First-principles data

HISS + one-dimensional multiphonon theory with HSE06 coupling predicts that a selenium-on-zinc antisite defect (SeZn) in cubic ZnSe (net spin 0 μB at charge 0 and 1 μB at charge -1) (remark: a lower electronic state was found; one vibration describes it poorly; such values missed their lab check badly, and real capture can be far faster) has an electron capture cross-section σ_n at room temperature via direct multiphonon emission, defect charge q = 0 before capture of 2.8e-15 cm². r2SCAN + one-dimensional multiphonon theory with HSE06 coupling predicts that Be on Si's site next to Mg on Si's site in 4H-SiC (P63mc) (on the quasi-cubic site of Si and the quasi-cubic site of Si, net spin 0 μB at charge -2 and 1 μB at charge -3, in a metastable form at charge -3) (remark: the spin is unsure; the pair isn't bound at some charges; such values missed their lab check badly, and real capture can be far faster) has an electron capture cross-section σ_n at room temperature via direct multiphonon emission, defect charge q = -2 before capture of 2.6e-24 cm². HSE06 + one-dimensional multiphonon theory predicts that Al on Si's site next to interstitial C in diamond cubic Si (Fd-3m) (net spin 1 μB at charge 0 and 0 μB at charge -1, in a metastable form at charge 0) (remark: from an extrapolated curve; other routes probably dominate; such values missed their lab check badly, and real capture can be far faster) has a direct multiphonon hole capture cross-section at room temperature, charge state -1 of 5.4e-21 cm², a direct multiphonon hole capture cross-section at 150 K, charge state -1 of 4.6e-22 cm², a direct multiphonon hole capture cross-section at 450 K, charge state -1 of 4.9e-20 cm², a hole capture coefficient C_p at room temperature by direct multiphonon capture, initial charge state -1 of 8.4e-14 cm³/s and an apparent activation energy E_σ for hole capture at charge -1, from the cross-section near 300 K of 0.13 eV. DD-r2SCAN + one-dimensional multiphonon theory with HSE06 coupling predicts that W on Hf's site next to interstitial H in monoclinic HfO2 (P21/c) (net spin 2 μB at charge +1 and 1 μB at charge 0, in a metastable form at charge +1) (remark: the carrier changes its orbital on the way; one vibration describes it poorly; the carrier moves to other atoms on the way, and a lower barrier may exist; from an extrapolated curve; other routes probably dominate; near or past the s-wave limit, so it only shows fast capture; such values missed their lab check badly, and real capture can be far faster) has an electron capture cross-section σ_n at room temperature via direct multiphonon emission, defect charge q = +1 before capture of 2.2e-12 cm². HSE06 + one-dimensional multiphonon theory gives a hydrogen interstitial neighboring a silicon-on-nitrogen antisite defect (H_i–Si_N) in β-Si3N4 (P6_3/m) (on the N site with 3 Si neighbours at a mean 1.74 Å, net spin 0 μB at charge +2 and 1 μB at charge +1, in a metastable form at charge +2) (remark: one charge is never the lowest (negative U); the pair isn't bound at some charges; such values missed their lab check badly, and real capture can be far faster) a direct multiphonon hole capture cross-section at room temperature, charge state +1 of 2.4e-18 cm², a direct multiphonon hole capture cross-section at 150 K, charge state +1 of 1.9e-19 cm², a direct multiphonon hole capture cross-section at 450 K, charge state +1 of 7.4e-18 cm², a hole capture coefficient C_p at room temperature by direct multiphonon capture, initial charge state +1 of 2.8e-11 cm³/s and an apparent activation energy E_σ for hole capture at charge +1, from the cross-section near 300 K of 0.08 eV. HSE06 + one-dimensional multiphonon theory gives a silicon-for-gallium substitution neighboring a nitrogen-for-oxygen substitution (SiGa–NO) in monoclinic indium gallium zinc oxide InGaZnO4 (P2/m) (with its cations ordered, on the O site with 2 Ga + 2 Zn neighbours at a mean 2.03 Å, net spin 1 μB at charge +1 and 0 μB at charge 0) (remark: such values missed their lab check badly, and real capture can be far faster) an electron capture cross-section σ_n at room temperature via direct multiphonon emission, defect charge q = +1 before capture of 1.3e-14 cm², an electron capture cross-section σ_n at 150 K via direct multiphonon emission, defect charge q = +1 before capture of 2.3e-14 cm², an electron capture cross-section σ_n at 450 K via direct multiphonon emission, defect charge q = +1 before capture of 8.3e-15 cm², a C_n (300 K, direct multiphonon capture, defect charge q = +1 before capture) of 2.9e-07 cm³/s, a thermal activation energy of σ_n near 300 K, electron capture at q = +1 of -0.03 eV and a direct multiphonon hole capture cross-section at room temperature, charge state 0 of 6.8e-15 cm². r2SCAN + one-dimensional multiphonon theory with HSE06 coupling gives Au on Zn's site in wurtzite ZnO (P63mc) (net spin 1 μB at charge 0 and 0 μB at charge -1) (remark: such values missed their lab check badly, and real capture can be far faster) an electron capture cross-section σ_n at room temperature via direct multiphonon emission, defect charge q = 0 before capture of 1.2e-14 cm². HISS + one-dimensional multiphonon theory with HSE06 coupling predicts that a phosphorus-for-silicon substitution neighboring a boron-for-silicon substitution (PSi–BSi) in low quartz (SiO2) (net spin 1 μB at charge +1 and 0 μB at charge 0, in a metastable form at charge 0) (remark: near or past the s-wave limit, so it only shows fast capture; such values missed their lab check badly, and real capture can be far faster) has a direct multiphonon hole capture cross-section at room temperature, charge state 0 of 4.6e-14 cm². HISS + one-dimensional multiphonon theory with HSE06 coupling predicts that a carbon interstitial (C_i) in monoclinic ZrO2 (P2_1/c) (net spin 1 μB at charge +3 and 0 μB at charge +2, in a metastable form at charge +2) (remark: one charge is never the lowest (negative U); other routes probably dominate; such values missed their lab check badly, and real capture can be far faster) has an electron capture cross-section σ_n at room temperature via direct multiphonon emission, defect charge q = +3 before capture of 3.8e-15 cm². HISS + one-dimensional multiphonon theory with HSE06 coupling gives a technetium-for-aluminum substitution (TcAl) in sapphire (Al2O3) (net spin 1 μB at charge +3 and 2 μB at charge +2) (remark: the repulsion is overstated; depends on where the coupling is taken; such values missed their lab check badly, and real capture can be far faster) a direct multiphonon hole capture cross-section at room temperature, charge state +2 of 1.7e-23 cm². HISS + one-dimensional multiphonon theory with HSE06 coupling gives a gallium monovacancy (VGa) in zinc-blende GaP (F-43m) (net spin 3 μB at charge 0 and 2 μB at charge -1) (remark: the spin is unsure; the carrier changes its orbital on the way; from an extrapolated curve; other routes probably dominate; such values missed their lab check badly, and real capture can be far faster) a direct multiphonon hole capture cross-section at room temperature, charge state -1 of 5.7e-17 cm².